DFT results

Q: What does HSE06 ΔSCF on r2SCAN+rVV10 geometries give for a C atom (in C7H10HfN; bonded to 3 H and N) of the adsorbed product of the step O-Hf(C5H5)(NMe2)2* → O-Hf(C5H5)(NMeCH2)* + HNMe2 (earlier: HfCp(NMe2)3 binds at O-H and loses NMe2 as HNMe2) on α-cristobalite SiO2(101) surface with 4.9 single silanol groups per nm² (adsorbate coverage of 0.61 per nm²) (remark: not checked against measurements; the product may have lower forms)?
A: The XPS C 1s chemical shift referenced to C bonded to 3 H and one N in gaseous tris(dimethylamido)cyclopentadienylhafnium is -0.34 eV.